Relaxed structures from a DFT study of interstitial O near the interface of Hf0.5Zr0.5O2/SiO2 on Si(001)

They can include metastable forms and reference structures, such as a clean host or a free molecule. Learned potentials proposed many of the starting structures, and made any amorphous part.

A periodic cell (H4Hf17O131Si122Zr16), relaxed in r2SCAN:
290
Lattice="10.8885 0 0 0 10.8885 0 1.0861 -0.355 38.0228" pbc="T T T"
O 2.869 2.737 0.133
O 8.336 8.118 0.192
Si 4.044 3.868 0.28
Si 9.476 9.278 0.255
Si 1.607 1.739 0.412
Si 2.023 7.057 0.371
Si 4.124 9.392 0.398
Si 7.223 6.974 0.499
Si 7.53 1.81 0.556
Si 9.207 3.591 0.587
Si 0.266 8.165 1.53
Si 2.853 0.061 1.597
Si 5.697 2.8 1.639
Si 8.508 0.036 1.704
Si 3.052 5.477 1.717
Si 5.656 8.21 1.732
Si 0.125 2.781 1.844
Si 8.341 5.395 1.791
Si 4.299 1.391 2.959
Si 9.815 6.81 2.987
Si 1.558 9.545 2.986
Si 7.06 9.588 3.034
Si 6.955 4.117 3.147
Si 1.586 4.172 3.062
Si 4.37 6.819 3.119
Si 9.811 1.31 3.182
Si 5.66 0.047 4.37
Si 8.38 2.723 4.427
Si 2.96 2.754 4.362
Si 0.246 5.51 4.431
Si 2.943 8.207 4.374
Si 8.435 8.185 4.355
Si 0.289 -0.033 4.48
Si 5.679 5.486 4.522
Si 4.318 9.562 5.749
Si 1.64 1.391 5.776
Si 7.014 1.382 5.768
Si 4.285 4.099 5.787
Si 9.765 4.111 5.761
Si 1.602 6.865 5.771
Si 7.092 6.856 5.792
Si 9.768 9.517 5.781
Si 2.988 0.04 7.147
Si 8.398 0.02 7.099
Si 0.25 2.751 7.117
Si 5.676 2.753 7.124
Si 2.948 5.493 7.121
Si 8.431 5.472 7.15
Si 5.698 8.214 7.123
Si 0.242 8.182 7.15
Si 4.356 1.402 8.508
Si 9.756 1.384 8.461
Si 1.6 4.138 8.477
Si 7.039 4.106 8.485
Si 4.333 6.832 8.478
Si 9.783 6.831 8.524
Si 1.609 9.55 8.487
Si 7.064 9.573 8.488
Si 11.099 0.006 9.815
Si 8.391 2.731 9.839
Si 3.001 2.812 9.817
Si 5.692 5.474 9.847
Si 2.993 8.204 9.846
Si 5.732 0.049 9.857
Si 11.142 5.47 9.872
Si 8.409 8.208 9.859
Si 1.618 1.403 11.052
Si 9.732 4.11 11.182
Si 1.629 6.846 11.21
Si 7.029 6.855 11.204
Si 4.394 9.56 11.192
Si 7.07 1.382 11.273
Si 4.36 4.134 11.255
Si 9.75 9.563 11.251
Si 3.008 0.109 12.4
Si 11.13 2.686 12.408
Si 8.387 5.506 12.545
Si 5.718 2.756 12.636
Si 3.018 5.547 12.598
Si 5.726 8.213 12.63
Si 11.158 8.208 12.568
Si 8.375 -0.015 12.682
Si 1.595 4.064 13.704
Si 1.71 9.634 13.756
Si 4.33 1.335 13.921
Si 9.854 1.347 13.884
Si 9.78 6.851 13.916
Si 7.048 4.174 13.982
Si 4.294 6.957 14.051
Si 7.053 9.51 14.157
Si 11.003 5.226 15.044
Si 2.678 2.532 15.066
Si 8.796 3.03 15.071
Si 0.597 0.208 15.178
Si 3.324 8.817 15.241
Si 5.147 10.434 15.242
Si 5.887 5.797 15.308
Si 8.29 7.864 15.461
O 1.61 1.416 15.607
O 9.9 4.125 15.63
O 7.107 6.783 15.761
H 0.903 5.846 16.133
O 8.214 2.242 16.376
O 3.124 3.313 16.419
H 5.422 -0.009 16.638
O 11.241 10.287 16.588
O 5.138 5.444 16.713
O 2.547 8.725 16.716
O 8.967 8.101 16.946
Si 1.322 9.402 17.571
O 6.528 3.606 17.84
Si 7.897 2.766 17.858
O 10.09 5.902 17.942
Si 2.641 3.371 17.963
O 1.106 3.955 18.05
Si 5.346 4.679 18.115
Si 9.844 7.492 18.181
O 11.276 8.247 18.215
O 9.244 3.46 18.455
O 7.424 1.343 18.559
O 2.734 1.905 18.614
O 3.867 4.226 18.633
Si 10.537 4.48 18.6
O 1.962 10.292 18.763
O 5.981 5.586 19.292
Si 2.114 0.792 19.599
O 9.07 7.674 19.621
O 6.946 1.795 19.91
O 0.635 1.36 19.977
O 6.66 10.002 20.085
O 9.175 0.361 20.229
O 10.739 4.726 20.176
Si 7.578 0.39 20.529
Si 6.35 5.29 20.836
O 2.968 0.615 20.955
Si 10.371 1.073 21.044
O 7.822 4.739 21.209
Si 9.278 7.99 21.203
O 5.286 4.219 21.471
O 6.263 6.769 21.506
O 10.42 9.021 21.47
Hf 5.993 8.887 21.55
O 3.256 5.808 21.704
Zr 9.769 4.507 21.825
O 9.952 2.437 21.896
O 4.092 8.325 21.937
O 7.93 8.513 22.041
O 7.505 0.498 22.128
O 9.486 6.639 22.138
O 2.903 3.164 22.249
O 1.518 7.71 22.21
Si 3.903 4.422 22.254
O 10.92 0.305 22.366
Si 2.998 7.232 22.414
O 5.158 10.474 22.73
Hf 3.242 1.068 22.871
Zr 11.522 9.267 23.14
O 11.318 4.773 23.179
Zr 7.627 6.655 23.293
O 2.497 10.02 23.401
O 1.575 1.811 23.747
O 4.952 2.056 23.743
Hf 6.536 0.827 23.815
O 6.451 5.096 23.832
O 3.824 4.686 23.9
Hf 10.397 1.579 23.962
O 8.86 4.885 23.954
O 5.867 7.708 23.985
O 8.363 2.056 24.116
O 3.314 7.254 24.099
Hf 1.876 3.803 24.222
Zr 4.346 9.252 24.23
O 11.439 7.847 24.719
O 10.567 -0.218 24.798
Zr 10.425 6.024 24.776
O 8.689 7.445 24.83
Zr 7.502 3.676 25.041
Hf 5.035 6.013 24.998
O 6.221 10.104 25.023
O 3.732 0.372 25.193
O 10.989 3.082 25.306
O 1.383 5.481 25.512
O 6.579 1.65 25.771
O 5.59 4.094 25.914
Zr 4.574 2.274 26.043
O 2.697 3.018 25.968
Hf 2.106 7.326 26.053
O 3.67 8.755 26.135
O 6.668 6.295 26.36
O 3.751 6.051 26.559
O 8.596 9.722 26.625
O 9.773 5.999 26.663
Hf 8.277 7.565 26.841
Hf 10.485 10.459 26.84
O 1.431 0.791 26.939
O 1.208 9.118 26.943
Zr 6.773 10.592 26.928
O 7.981 3.749 26.97
Zr 2.984 10.464 27.003
O 9.913 1.487 27.134
Hf 0.893 2.725 27.201
O 4.739 0.712 27.509
O 6.494 8.72 27.686
Zr 6.446 4.872 27.891
O 1.83 6.867 28.106
O 4.945 3.335 28.198
O 9.899 7.894 28.158
O 10.38 3.925 28.282
O 7.335 1.046 28.354
O 2.25 3.728 28.399
Hf 8.851 2.517 28.475
Zr 3.249 5.49 28.533
O 7.968 6.13 28.591
Hf 9.903 5.853 28.847
O 5.159 6.28 28.934
O 10.559 10.335 28.945
O 2.724 9.672 28.98
Zr 11.645 8.516 29.073
Zr 5.628 1.765 29.324
O 0.889 1.851 29.444
O 7.23 3.444 29.482
Hf 5.747 8.215 29.497
O 5.412 10.386 29.788
O 3.716 1.447 29.99
O 11.048 6.906 30.222
Hf 2.338 2.913 30.298
O 9.239 1.908 30.375
O 2.941 5.033 30.453
O 7.345 8.103 30.504
Hf 3.589 10.305 30.611
Zr 10.849 0.486 30.682
O 9.494 4.685 30.813
O 4.363 8.389 30.974
O 11.736 9.35 30.996
O 5.783 2.532 31.341
Zr 7.872 3.252 31.497
O 1.944 0.841 31.702
O 1.004 3.683 31.696
Si 10.533 4.496 32.026
Si 7.677 8.385 32.058
O 3.427 3.316 32.208
O 7.054 4.967 32.174
Hf 11.132 7.842 32.242
O 9.142 7.84 32.334
O 9.84 0.119 32.4
O 2.361 7.189 32.351
O 7.434 9.946 32.373
Si 4.79 2.582 32.631
Zr 2.47 5.155 32.558
O 7.734 1.696 32.717
O 11.184 5.792 32.725
O 3.203 9.816 32.776
O 6.466 7.605 32.908
Si 8.355 0.242 33.017
O 4.265 1.087 33.014
Si 2.744 0.456 33.086
O 9.731 3.575 33.137
O 4.707 5.931 33.067
Hf 4.032 7.927 33.052
Si 6.352 5.944 33.218
O 5.42 3.319 33.943
O 11.193 8.706 34.024
O 1.926 0.755 34.413
O 2.403 5.2 34.522
O 8.191 0.054 34.636
O 7.173 5.823 34.622
Si 9.964 3.425 34.796
O 3.381 7.62 34.91
O 11.489 2.863 35.135
O 8.768 2.497 35.324
O 9.248 7.461 35.336
O 3.465 2.552 35.418
O 9.628 4.899 35.357
Si 1.942 1.947 35.524
Si 5.091 2.811 35.473
Si 2.418 6.457 35.543
Si 10.742 8.138 35.456
O 6.172 1.583 35.637
Si 8.484 6.05 35.568
Si 7.782 1.242 35.652
O 11.8 6.976 35.846
O 5.429 3.838 36.696
O 10.804 9.242 36.678
O 1.861 1.274 36.997
O 2.871 5.894 36.999
O 8.158 0.788 37.146
O 7.881 5.986 37.075
H 5.858 9.605 37.208
H 10.781 3.662 37.282
O 4.131 7.897 37.946

A periodic cell (H4Hf17O131Si122Zr16), relaxed in r2SCAN:
290
Lattice="10.8885 0 0 0 10.8885 0 1.0861 -0.355 38.0228" pbc="T T T"
O 2.848 2.736 0.141
O 8.311 8.12 0.195
Si 4.028 3.86 0.286
Si 9.457 9.274 0.26
Si 1.588 1.735 0.414
Si 2.001 7.052 0.38
Si 4.099 9.392 0.41
Si 7.199 6.973 0.493
Si 7.507 1.802 0.569
Si 9.178 3.581 0.597
Si 0.236 8.151 1.537
Si 2.822 0.055 1.606
Si 5.669 2.784 1.648
Si 8.479 0.024 1.712
Si 3.025 5.466 1.721
Si 5.628 8.198 1.734
Si 0.096 2.767 1.847
Si 8.306 5.387 1.791
Si 4.264 1.381 2.968
Si 9.779 6.797 2.991
Si 1.523 9.535 2.99
Si 7.026 9.576 3.038
Si 1.553 4.16 3.064
Si 4.338 6.809 3.123
Si 9.777 1.299 3.189
Si 6.921 4.107 3.151
Si 5.619 0.028 4.374
Si 2.919 2.739 4.367
Si 8.339 2.709 4.433
Si 0.205 5.492 4.433
Si 2.903 8.192 4.378
Si 8.394 8.168 4.359
Si 5.638 5.47 4.526
Si 0.249 10.838 4.485
Si 1.597 1.374 5.779
Si 6.968 1.366 5.773
Si 4.24 4.084 5.79
Si 9.722 4.094 5.767
Si 1.557 6.848 5.773
Si 7.048 6.839 5.796
Si 4.274 9.546 5.755
Si 9.724 9.499 5.785
Si 8.348 -0.002 7.101
Si 5.621 2.732 7.128
Si 11.089 2.728 7.12
Si 2.897 5.471 7.122
Si 5.649 8.192 7.126
Si 2.938 0.019 7.151
Si 8.38 5.451 7.155
Si 11.08 8.16 7.154
Si 4.296 1.384 8.515
Si 9.702 1.36 8.463
Si 1.546 4.115 8.479
Si 6.984 4.083 8.487
Si 4.278 6.809 8.477
Si 9.729 6.809 8.528
Si 1.554 9.53 8.49
Si 7.012 9.55 8.491
Si 11.038 -0.021 9.822
Si 8.332 2.703 9.838
Si 2.929 2.782 9.83
Si 5.629 5.446 9.847
Si 2.932 8.176 9.842
Si 5.676 0.027 9.854
Si 11.081 5.439 9.872
Si 8.352 8.183 9.866
Si 1.532 1.382 11.075
Si 9.669 4.078 11.183
Si 1.563 6.819 11.205
Si 6.97 6.821 11.202
Si 4.331 9.538 11.176
Si 7.013 1.354 11.274
Si 4.293 4.106 11.257
Si 9.688 9.539 11.263
Si 2.939 0.075 12.388
Si 11.028 2.65 12.446
Si 8.323 5.464 12.544
Si 5.656 2.725 12.631
Si 2.939 5.513 12.592
Si 5.661 8.191 12.606
Si 11.088 8.168 12.571
Si 8.311 -0.038 12.697
Si 1.508 4.039 13.71
Si 1.641 9.601 13.745
Si 4.266 1.299 13.9
Si 9.706 6.806 13.918
Si 9.745 1.324 13.959
Si 6.993 4.127 13.984
Si 4.231 6.934 14.012
Si 6.982 9.473 14.147
Si 2.614 2.495 15.033
Si 10.91 5.179 15.067
Si 0.533 0.173 15.172
Si 8.672 2.987 15.199
Si 5.824 5.767 15.249
Si 3.266 8.778 15.213
Si 5.079 10.402 15.228
Si 8.212 7.828 15.453
O 1.551 1.381 15.586
O 9.806 4.09 15.677
O 7.025 6.749 15.775
H 0.808 5.823 16.142
O 3.074 3.271 16.381
O 8.039 2.279 16.53
H 5.348 -0.045 16.627
O 5.021 5.357 16.608
O 11.204 10.254 16.587
O 2.498 8.66 16.69
O 8.901 8.092 16.929
Si 1.292 9.358 17.549
Si 2.555 3.338 17.91
Si 7.808 2.798 18.049
O 6.474 3.725 18.019
O 1.034 3.937 17.973
O 10.007 5.911 17.972
Si 5.2 4.723 18.066
Si 9.783 7.506 18.173
O 11.232 8.224 18.203
O 9.237 3.458 18.482
O 2.654 1.872 18.56
O 3.753 4.206 18.596
Si 10.504 4.487 18.594
O 1.967 10.237 18.73
O 7.387 1.58 19.001
O 5.637 5.815 19.193
Si 2.073 0.747 19.55
O 9.014 7.78 19.602
O 0.576 1.262 19.924
O 6.649 10.144 20.019
O 10.818 4.737 20.151
Si 7.508 0.625 20.289
O 9.107 0.341 20.459
O 7.694 4.668 20.455
Si 6.19 5.36 20.635
O 2.951 0.604 20.896
Si 10.393 1.065 21.091
Si 9.238 8.044 21.194
O 5.272 4.247 21.389
Hf 6.018 8.867 21.358
O 6.367 6.726 21.465
O 10.424 9.003 21.532
O 7.065 1.276 21.689
O 3.265 5.79 21.722
O 10.099 2.465 21.927
O 7.86 4.506 21.926
Zr 9.947 4.538 21.862
O 4.165 8.267 21.942
O 9.407 6.628 22.025
O 7.897 8.598 22.026
O 2.9 3.162 22.215
Si 3.914 4.4 22.238
O 1.563 7.701 22.201
O 11.016 0.304 22.386
Si 3.036 7.215 22.435
O 5.398 10.332 22.621
Hf 3.2 1.049 22.815
O 11.418 4.861 23.191
Zr 0.697 9.248 23.153
Zr 7.639 6.55 23.278
O 2.593 9.99 23.323
Hf 6.615 0.882 23.586
O 4.934 1.98 23.636
O 1.645 1.827 23.78
O 3.902 4.622 23.898
Hf 10.477 1.561 24.003
O 8.965 4.85 24.037
O 6.511 5.015 23.958
O 5.917 7.605 24.042
O 8.46 1.943 24.055
O 3.361 7.224 24.105
Zr 4.471 9.208 24.179
Hf 1.921 3.829 24.258
O 11.498 7.846 24.735
Zr 10.464 6.033 24.842
O 8.724 7.405 24.817
O 10.675 10.643 24.805
O 6.289 10.158 24.923
O 3.756 0.336 25.119
Zr 7.579 3.611 25.09
Hf 5.088 5.969 25.06
O 11.041 3.102 25.309
O 6.623 1.687 25.599
O 1.437 5.483 25.55
Zr 4.589 2.229 25.804
O 2.746 3.029 25.979
O 5.628 4.038 26.029
Hf 2.184 7.334 26.079
O 3.752 8.772 26.101
O 6.703 6.316 26.418
O 3.797 6.054 26.582
O 8.661 9.741 26.572
O 9.811 6.009 26.706
Zr 6.868 -0.245 26.813
Hf 8.321 7.583 26.834
O 1.487 0.8 26.928
O 1.297 9.134 26.938
Hf 10.559 10.449 26.852
O 8.034 3.762 26.996
Zr 3.055 10.485 26.974
O 9.954 1.482 27.111
Hf 0.947 2.735 27.228
O 4.748 0.888 27.418
O 6.544 8.815 27.64
Zr 6.51 4.926 27.97
O 1.917 6.89 28.122
O 9.973 7.935 28.131
O 7.318 1.132 28.257
O 10.414 3.932 28.286
O 2.261 3.768 28.404
Hf 8.906 2.509 28.478
O 4.916 3.656 28.532
Zr 3.373 5.482 28.574
O 8.036 6.184 28.631
Hf 9.962 5.87 28.858
O 5.224 6.408 28.946
O 10.628 10.35 28.942
O 2.793 9.712 28.962
Zr 0.837 8.518 29.068
Zr 5.631 1.873 29.286
O 0.922 1.873 29.434
O 7.314 3.461 29.49
Hf 5.793 8.335 29.472
O 5.432 10.474 29.74
O 3.742 1.498 29.97
O 11.09 6.932 30.222
Hf 2.367 2.958 30.29
O 9.272 1.883 30.373
O 2.912 5.094 30.466
O 7.396 8.198 30.47
Hf 3.626 10.361 30.606
Zr 10.9 0.493 30.683
O 9.552 4.685 30.82
O 4.432 8.472 30.985
O 0.915 9.366 30.991
O 5.849 2.512 31.342
Zr 7.927 3.252 31.505
O 1.984 0.866 31.691
O 1.049 3.681 31.733
Si 10.582 4.509 32.043
Si 7.72 8.412 32.036
O 3.499 3.36 32.166
O 7.079 4.964 32.158
Hf 11.172 7.866 32.237
O 9.181 7.854 32.305
O 9.89 0.114 32.4
O 2.402 7.218 32.35
O 7.473 9.964 32.395
Si 4.837 2.599 32.616
Zr 2.52 5.179 32.566
O 7.801 1.71 32.741
O 11.229 5.815 32.726
O 3.224 9.841 32.786
O 6.51 7.611 32.866
Si 8.409 0.25 33.028
O 4.285 1.115 33.004
Hf 4.068 7.96 33.045
Si 2.768 0.479 33.085
O 4.738 5.956 33.052
O 9.761 3.6 33.151
Si 6.385 5.958 33.191
O 5.443 3.333 33.941
O 11.207 8.728 34.024
O 1.934 0.781 34.4
O 2.437 5.216 34.529
O 8.247 0.064 34.649
O 7.197 5.838 34.6
Si 9.985 3.443 34.811
O 3.419 7.635 34.909
O 11.51 2.888 35.148
O 8.791 2.513 35.341
O 9.265 7.473 35.332
O 3.485 2.553 35.416
O 9.646 4.917 35.37
Si 1.957 1.961 35.523
Si 5.111 2.814 35.467
Si 2.447 6.478 35.541
Si 10.758 8.153 35.453
O 6.195 1.587 35.618
Si 8.495 6.065 35.562
Si 7.806 1.252 35.651
O 11.828 7.001 35.836
O 5.435 3.825 36.706
O 10.801 9.244 36.688
O 1.862 1.274 36.989
O 2.875 5.899 37
O 7.87 5.999 37.06
O 8.154 0.792 37.15
H 5.832 9.606 37.22
H 10.752 3.646 37.291
O 4.1 7.902 37.963

A periodic cell (H4Hf17O131Si122Zr16, charge -2), relaxed in HSE06:
290
Lattice="10.8885 0 0 0 10.8885 0 1.0861 -0.355 38.0228" pbc="T T T"
O 2.858 2.724 0.218
Si 4.035 3.85 0.299
O 8.316 8.118 0.269
Si 9.467 9.262 0.27
Si 1.598 1.721 0.439
Si 2.008 7.047 0.37
Si 4.109 9.393 0.448
Si 7.2 6.969 0.511
Si 7.507 1.792 0.584
Si 9.177 3.569 0.638
Si 0.245 8.14 1.548
Si 2.83 0.052 1.644
Si 8.487 0.014 1.724
Si 5.674 2.78 1.672
Si 3.025 5.462 1.725
Si 8.304 5.381 1.818
Si 5.634 8.189 1.764
Si 0.1 2.753 1.873
Si 4.273 1.379 2.996
Si 9.786 6.793 3.006
Si 1.526 9.523 3.01
Si 1.56 4.157 3.078
Si 4.336 6.798 3.14
Si 7.036 9.571 3.058
Si 9.779 1.288 3.208
Si 6.922 4.101 3.176
Si 5.629 0.023 4.395
Si 2.924 2.739 4.387
Si 8.345 2.702 4.449
Si 0.211 5.485 4.448
Si 2.908 8.185 4.395
Si 8.403 8.162 4.378
Si 5.637 5.463 4.547
Si 0.252 10.828 4.504
Si 1.6 1.369 5.795
Si 6.976 1.361 5.792
Si 4.243 4.079 5.815
Si 9.728 4.087 5.78
Si 1.563 6.842 5.79
Si 7.053 6.833 5.811
Si 4.28 9.539 5.77
Si 9.73 9.493 5.806
Si 8.356 -0.006 7.12
Si 0.205 2.723 7.136
Si 5.628 2.725 7.145
Si 2.902 5.471 7.144
Si 5.655 8.187 7.143
Si 2.945 0.014 7.164
Si 8.386 5.444 7.168
Si 11.089 8.154 7.171
Si 4.305 1.373 8.53
Si 9.708 1.358 8.484
Si 1.551 4.111 8.493
Si 6.989 4.078 8.502
Si 4.286 6.809 8.501
Si 9.737 6.801 8.54
Si 1.563 9.526 8.505
Si 7.019 9.545 8.506
Si 11.048 -0.025 9.835
Si 2.942 2.781 9.835
Si 5.684 0.018 9.873
Si 8.332 2.701 9.858
Si 5.638 5.441 9.865
Si 11.087 5.434 9.887
Si 2.943 8.183 9.867
Si 8.358 8.174 9.873
Si 1.551 1.38 11.076
Si 9.669 4.079 11.197
Si 1.573 6.816 11.216
Si 6.98 6.817 11.217
Si 4.347 9.537 11.214
Si 7.011 1.351 11.296
Si 4.302 4.097 11.27
Si 9.691 9.532 11.266
Si 2.963 0.1 12.411
Si 11.039 2.646 12.433
Si 2.953 5.509 12.599
Si 8.328 5.465 12.569
Si 5.677 8.171 12.638
Si 11.094 8.166 12.573
Si 8.313 -0.053 12.7
Si 5.654 2.722 12.661
Si 1.506 4.044 13.697
Si 1.66 9.601 13.723
Si 9.765 1.31 13.929
Si 9.719 6.812 13.934
Si 4.257 1.325 13.964
Si 6.992 4.129 14.006
Si 4.252 6.898 14.044
Si 6.994 9.463 14.168
Si 2.578 2.54 15.087
Si 10.917 5.175 15.076
Si 0.545 0.159 15.155
Si 8.689 2.967 15.164
Si 3.268 8.75 15.189
Si 5.077 10.386 15.235
Si 5.83 5.741 15.339
Si 8.235 7.822 15.488
O 1.539 1.379 15.563
O 9.811 4.075 15.615
O 7.037 6.754 15.748
H 0.798 5.776 16.183
O 2.891 3.406 16.411
O 8.086 2.219 16.463
O 11.212 10.207 16.535
H 5.352 -0.095 16.64
O 2.469 8.584 16.626
O 5.1 5.366 16.732
O 8.923 8.043 16.951
Si 1.297 9.316 17.514
O 6.417 3.52 17.931
Si 7.811 2.695 18
Si 2.495 3.394 17.995
O 10.026 5.889 18.07
O 1.003 4.002 18.219
Si 5.269 4.628 18.17
Si 9.789 7.477 18.236
O 11.234 8.213 18.191
O 9.168 3.46 18.443
O 2.584 1.871 18.477
O 3.773 4.182 18.629
O 2.045 10.213 18.615
O 7.458 1.402 18.846
Si 10.411 4.473 18.806
O 5.862 5.577 19.321
Si 2.034 0.72 19.465
O 9.019 7.776 19.629
O 11.372 1.087 19.757
O 6.578 10.066 19.92
Si 7.465 0.52 20.202
O 9.047 0.159 20.408
O 10.494 4.637 20.374
O 2.906 0.644 20.796
Si 6.285 5.221 20.866
Si 10.343 0.915 20.98
O 7.7 4.513 21.076
Si 9.188 7.958 21.249
Hf 5.962 8.81 21.303
O 6.965 1.311 21.492
O 5.18 4.182 21.464
O 6.291 6.69 21.541
O 10.366 8.895 21.642
O 3.228 5.83 21.715
O 10.004 2.306 21.758
O 4.109 8.294 21.876
O 7.834 8.56 21.998
Zr 9.453 4.306 22.051
O 9.236 6.548 22.071
O 2.741 3.237 22.17
O 11.074 0.245 22.262
Si 3.811 4.422 22.25
O 1.532 7.719 22.252
Si 3.012 7.252 22.434
O 5.6 10.204 22.649
Hf 3.006 1.128 22.733
O 11.129 4.781 23.228
Zr 0.695 9.301 23.175
O 2.625 10.03 23.235
Hf 6.833 0.857 23.449
Zr 7.554 6.812 23.417
O 4.74 1.867 23.558
O 1.441 1.855 23.661
O 8.476 2.768 23.662
O 8.617 0.219 23.763
Hf 10.204 1.467 23.841
O 6.39 5.143 23.815
O 3.775 4.624 23.898
O 8.761 5.189 24.064
O 3.35 7.259 24.095
Hf 1.729 3.812 24.192
O 5.843 7.712 24.161
Zr 4.426 9.324 24.19
O 10.953 -0.212 24.838
Zr 10.444 6.147 24.756
O 8.748 7.634 24.848
O 11.501 7.915 24.763
Zr 7.471 3.837 25.049
Hf 4.981 5.983 25.014
O 6.05 10.307 25.051
O 3.56 0.341 25.181
O 10.951 3.033 25.306
O 6.702 1.84 25.366
O 1.365 5.52 25.483
Zr 4.554 2.216 25.581
O 2.693 3 25.88
O 5.519 4.081 25.984
Hf 2.147 7.37 26.092
O 3.696 8.804 26.108
O 6.735 6.296 26.34
O 3.746 6.093 26.59
O 9.782 6.069 26.643
O 8.704 9.803 26.575
Zr 6.936 -0.159 26.738
Hf 8.327 7.662 26.826
Hf 10.616 10.498 26.791
O 7.951 3.804 27.012
O 1.308 9.157 27.001
Zr 3.083 10.54 26.997
O 1.505 0.833 27.102
O 9.941 1.497 27.14
Hf 0.92 2.756 27.13
O 4.776 1.01 27.337
O 6.596 8.899 27.624
Zr 6.501 4.992 27.943
O 1.842 6.866 28.122
O 9.971 7.955 28.121
O 7.269 1.216 28.212
O 10.398 3.968 28.258
Hf 8.875 2.571 28.432
O 2.243 3.782 28.378
Zr 3.353 5.496 28.547
O 4.899 3.779 28.58
O 8.032 6.208 28.621
Hf 9.972 5.917 28.773
O 5.185 6.503 28.904
O 2.795 9.679 29.013
O 10.63 10.356 28.955
Zr 11.714 8.557 29.063
Zr 5.585 1.946 29.19
Hf 5.793 8.408 29.425
O 0.86 1.928 29.547
O 7.275 3.496 29.492
O 5.395 10.51 29.683
O 3.721 1.528 29.935
O 11.041 6.968 30.223
O 9.193 1.875 30.346
Hf 2.35 2.99 30.26
O 2.87 5.134 30.454
O 7.377 8.258 30.469
Hf 3.624 10.397 30.604
Zr 10.857 0.508 30.653
O 9.546 4.633 30.876
O 4.483 8.534 31.021
O 0.886 9.381 31.001
O 5.845 2.495 31.332
Zr 7.909 3.241 31.452
O 1.994 0.85 31.707
O 1.082 3.706 31.774
Si 7.709 8.453 32.026
O 3.522 3.406 32.142
Si 10.593 4.497 32.075
O 7.095 4.95 32.197
Hf 11.151 7.869 32.198
O 2.411 7.235 32.346
O 9.167 7.903 32.314
O 9.877 0.148 32.407
O 7.456 9.996 32.423
Zr 2.517 5.202 32.527
Si 4.838 2.617 32.595
O 11.232 5.828 32.723
O 7.807 1.754 32.778
O 3.249 9.858 32.832
O 6.532 7.624 32.873
Si 8.406 0.287 33.026
O 4.267 1.157 33.036
Hf 4.083 7.976 33.014
Si 2.768 0.488 33.092
O 4.763 5.979 33.063
O 9.833 3.594 33.227
Si 6.405 5.974 33.19
O 5.425 3.334 33.952
O 11.207 8.708 34.032
O 1.941 0.799 34.42
O 2.448 5.239 34.512
O 7.211 5.864 34.619
O 8.259 0.084 34.66
Si 10.017 3.447 34.858
O 3.448 7.656 34.919
O 11.533 2.893 35.252
O 8.835 2.512 35.414
O 9.646 4.908 35.443
O 9.29 7.461 35.387
O 3.499 2.542 35.486
Si 5.119 2.811 35.464
Si 2.48 6.496 35.515
Si 10.784 8.14 35.453
O 6.219 1.605 35.642
Si 1.975 1.952 35.554
Si 8.502 6.065 35.579
Si 7.827 1.263 35.658
O 11.868 7.018 35.874
O 5.437 3.805 36.733
O 10.806 9.226 36.712
O 1.891 1.245 37.023
O 2.909 5.914 36.991
O 7.867 6.014 37.085
O 8.144 0.793 37.174
H 10.76 3.65 37.345
H 5.845 9.613 37.266
O 4.104 7.914 38.018
